Calculated properties

When the reaction OH* → H* + O* on Al-terminated RuAl(100) precovered with 20.5 O per nm² (1.07 nm² cell) is calculated with rev-vdW-DF2 (remark: this method missed its lab check on clean surfaces' barriers; the surface itself rearranges; the layer rearranges into a higher form than its reference, and a lower one may exist; an adsorbed state may be short-lived; the layer has a lower arrangement that the search missed; the barrier may be too high, as the path starts above the reactants' lowest state; the saddle has no imaginary mode on a rigid slab; may include a further rebuilding of the surface), the ETS − EIS, with the adsorbed reactant as initial state is 2.80 eV.

We ran RPBE//rev-vdW-DF2 on the surface reaction CH2CN_ads → CH2_ads + CN_ads at the Co/Si-terminated (100) surface of CoSi and found that its ETS − EIS, with the adsorbed reactant as initial state is 0.95 eV.

When the reaction SiHBr* → SiBr* + H* on Si/Ti-terminated C54-TiSi2(131) (axes a < b < c) is calculated with optB88-vdW//rev-vdW-DF2 (remark: the same calculation in rev-vdW-DF2 missed its lab check; further bonds break past the saddle; the top lies below the separated reactants or products), the ETS − EIS, with the adsorbed reactant as initial state is 0.33 eV.

When the reaction CH3C(O)O* → CH3CO* + O* on Ir(211) is calculated with optB88-vdW//rev-vdW-DF2 (remark: the same calculation in rev-vdW-DF2 missed its lab check), the ETS − EIS, with the adsorbed reactant as initial state is 1.29 eV.

We ran r2SCAN+rVV10//rev-vdW-DF2 on the reaction TiCp(NH)* → Ti(Cp)* + NH* on N/Ti-terminated TiN(100) (remark: the same calculation in rev-vdW-DF2 missed its lab check; the saddle has no imaginary mode on a rigid slab) and found that its ETS − EIS, with the adsorbed reactant as initial state is 2.50 eV.

We ran optB88-vdW//rev-vdW-DF2 on the dissociation of adsorbed RuO2 into adsorbed RuO and O on Ru(10-15) (remark: the same calculation in rev-vdW-DF2 missed its lab check) and found that its ETS − EIS, with the adsorbed reactant as initial state is 0.34 eV and its ETS relative to the gas-phase reactant is -6.09 eV.

When surface decomposition of CH3CHCH* to CH2CHCH* + H* on the Si termination of tetragonal-phase MoSi2(112) is calculated with r2SCAN+rVV10//rev-vdW-DF2 (remark: the same calculation in rev-vdW-DF2 missed its lab check), the ETS − EIS, with the adsorbed reactant as initial state is 0.67 eV.

We ran r2SCAN+rVV10//rev-vdW-DF2 on the reaction CCHCHCHC* → CHCHCHC* + C* on Ni/Si-terminated NiSi(010) (axes b < a < c) (remark: the same calculation in rev-vdW-DF2 missed its lab check; the surface itself rearranges) and found that its ETS − EIS, with the adsorbed reactant as initial state is 1.54 eV.

When the reaction chain-C6* → CCCCC* + C* on Si-terminated MnP-type RhSi(011) (axes b < a < c) (chain-C6: a chain of bare carbon atoms) is calculated with r2SCAN+rVV10//rev-vdW-DF2 (remark: the same calculation in rev-vdW-DF2 missed its lab check), the ETS − EIS, with the adsorbed reactant as initial state is 2.32 eV.

We ran rev-vdW-DF2 on the reaction SiCl3OC(CH3)(CHC(CH3)(O))* → SiCl2OC(CH3)(CHC(CH3)(O))* + Cl* on Si-terminated PtSi(011) (axes b < a < c) (remark: this method missed its lab check; a lower, chelated state may have been missed) and found that its ETS − EIS, with the adsorbed reactant as initial state is 0.88 eV.

When the reaction TaCp(CO)* → Ta(Cp)* + CO* on Al-terminated Al3Ta(110) is calculated with r2SCAN+rVV10//rev-vdW-DF2 (remark: the same calculation in rev-vdW-DF2 missed its lab check; a much lower path may exist; an earlier saddle may be higher), the ETS − EIS, with the adsorbed reactant as initial state is 1.86 eV.

We ran r2SCAN+rVV10//rev-vdW-DF2 on BHOC(CH3)(CHC(CH3)(O))* → BOC(CH3)(CHC(CH3)(O))* + H* on Co(0001) (remark: the same calculation in rev-vdW-DF2 missed its lab check) and found that its ETS − EIS, with the adsorbed reactant as initial state is 0.57 eV.

When the reaction SiH* → H* + Si* on Si-terminated NbSi2(10-12) is calculated with RPBE//rev-vdW-DF2, the ETS − EIS, with the adsorbed reactant as initial state is 0.77 eV.

When the reaction AlH(N(CH3)2)2* → Al(N(CH3)2)2* + H* on Al/Co-terminated CoAl(110) is calculated with r2SCAN+rVV10//rev-vdW-DF2 (remark: the same calculation in rev-vdW-DF2 missed its lab check; the slab's lower magnetic state isn't used), the ETS − EIS, with the adsorbed reactant as initial state is 0.12 eV and the ETS relative to the gas-phase reactant is -3.49 eV.

When cyclo[CH(O)CHCHCHCHCH]* → C6H6* + O* on Mo(321) is calculated with rev-vdW-DF2 (remark: this method missed its lab check), the ETS − EIS, with the adsorbed reactant as initial state is 0.19 eV.

We ran optB88-vdW//rev-vdW-DF2 on the acetylacetonate detachment step on Al–Sc-terminated Al3Sc(111) (Al(N(CH3)2)2(acac)* → Al(N(CH3)2)2* + acac*) (acac: acetylacetonate) (remark: the same calculation in rev-vdW-DF2 missed its lab check; DFT didn't follow the whole path) and found that its ETS − EIS, with the adsorbed reactant as initial state is 0.83 eV and its ETS relative to the gas-phase reactant is -1.32 eV.

We ran optB88-vdW//rev-vdW-DF2 on H atom transfer from adsorbed SiHOH to the Si-terminated Mo5Si3(110) surface, leaving SiOH* (remark: the same calculation in rev-vdW-DF2 missed its lab check; the barrier may be too low, as DFT didn't follow the whole path) and found that its ETS − EIS, with the adsorbed reactant as initial state is 0.58 eV.

When H atom transfer from adsorbed C2H5 to the Si-terminated TaSi2(10-12) surface, leaving C2H4* is calculated with rev-vdW-DF2 (remark: this method missed its lab check), the ETS − EIS, with the adsorbed reactant as initial state is 1.13 eV.

We ran r2SCAN+rVV10//rev-vdW-DF2 on the dissociation of adsorbed CH3C(CH2)NC(CH3)N into adsorbed CH3C(CH)NC(CH3)N and H on the Al/Ni-terminated NiAl(110) surface (remark: the same calculation in rev-vdW-DF2 missed its lab check) and found that its ETS − EIS, with the adsorbed reactant as initial state is 0.53 eV.

When the reaction MoNI3* → MoNI2* + I* on Mo/N-terminated β-Mo2N(001) is calculated with RPBE//rev-vdW-DF2 (remark: the program warned about an electronic state), the ETS − EIS, with the adsorbed reactant as initial state is 0.05 eV.

When the surface reaction CH2C(CH)CH2_ads → CH2CCH2_ads + CH_ads at the Al/Rh-terminated (110) surface of RhAl is calculated with rev-vdW-DF2 (remark: this method missed its lab check; the saddle has no imaginary mode on a rigid slab), the ETS − EIS, with the adsorbed reactant as initial state is 0.83 eV.

When the dissociation of TaNI4* into TaNI3* and I* on N-terminated ε-TaN(10-11) is calculated with rev-vdW-DF2 (remark: this method missed its lab check), the ETS − EIS, with the adsorbed reactant as initial state is 0.01 eV.

We ran rev-vdW-DF2 on the dissociation of Al(N(CH3)2)3Cl* into Al(N(CH3)2)3* and Cl* on Al-terminated γ-TiAl(110) (remark: this method missed its lab check) and found that its ETS − EIS, with the adsorbed reactant as initial state is 0.96 eV.

When surface decomposition of SiH2OH* to SiHOH* + H* on the Si termination of tetragonal-phase WSi2(112) is calculated with rev-vdW-DF2 (remark: this method missed its lab check), the ETS − EIS, with the adsorbed reactant as initial state is 0.71 eV.

We ran optB88-vdW//rev-vdW-DF2 on transfer of one H atom from adsorbed cyclo[CH2CH2CH2CHCH] to the surface, giving cyclo[CH2CH2CHCHCH]*, on the aluminum-terminated (110) facet of Al3Ti (remark: the same calculation in rev-vdW-DF2 missed its lab check) and found that its ETS − EIS, with the adsorbed reactant as initial state is 1.12 eV and its ETS relative to the gas-phase reactant is 0.54 eV.

When Rh(CH2CHCHCH2)(ads) → Rh(ads) + CH2CHCHCH2(ads) on Rh(111) is calculated with optB88-vdW//rev-vdW-DF2 (remark: the same calculation in rev-vdW-DF2 missed its lab check; the saddle has no imaginary mode on a rigid slab), the ETS − EIS, with the adsorbed reactant as initial state is 0.45 eV.

We ran RPBE//rev-vdW-DF2 on the reaction Ti(N(CH3)2)(Cp)* → Ti(N(CH3)2)* + (Cp)* on Si-terminated TiSi(210) (axes b < c < a) and found that its ETS − EIS, with the adsorbed reactant as initial state is 2.14 eV.

We ran rev-vdW-DF2 on hydrogen transfer from cyclo[C(CH2)CCHCHCH]* to the Sc/Si-terminated ScSi(010) surface (forming cyclo[C(CH2)CCCHCH]* + H*, axes c < a < b) (remark: this method missed its lab check) and found that its ETS − EIS, with the adsorbed reactant as initial state is 1.44 eV.

We ran RPBE//rev-vdW-DF2 on the dissociation of adsorbed CH3CH2CH3 into adsorbed CH3CH2CH2 and H on W(110) (remark: the reactant is unbound in this method, so this means little) and found that its ETS − EIS, with the adsorbed reactant as initial state is 0.91 eV.

When the reaction SiN(C(CH3)(NCH(CH3)2))(CH(CH3)2)* → iPr-amd* + Si* on Ni-terminated δ-Ni2Si(100) (axes b < a < c) (iPr-amd: N,N'-diisopropylacetamidinate) is calculated with r2SCAN+rVV10//rev-vdW-DF2 (remark: the same calculation in rev-vdW-DF2 missed its lab check; the surface itself rearranges), the ETS − EIS, with the adsorbed reactant as initial state is 0.98 eV.

When the reaction Al(CH3)3* → Al(CH3)2* + CH3* on Al-terminated θ-CuAl2(001) precovered with 1.6 hfac per nm² (1.83 nm² cell, hfac: hexafluoroacetylacetonate) is calculated with rev-vdW-DF2 (remark: this method missed its lab check on clean surfaces' barriers; the surface itself rearranges; the barrier may be far too high, as the path may not begin at the reactant's lowest pose; the layer rearranges into a higher form than its reference, and a lower one may exist), the ETS − EIS, with the adsorbed reactant as initial state is 0.30 eV.

We ran optB88-vdW//rev-vdW-DF2 on the reaction Ni(CO)4* → Ni(CO)3* + CO* on Si-terminated NiSi2(111) (remark: the same calculation in rev-vdW-DF2 missed its lab check) and found that its ETS − EIS, with the adsorbed reactant as initial state is 0.51 eV and its ETS relative to the gas-phase reactant is 0.01 eV.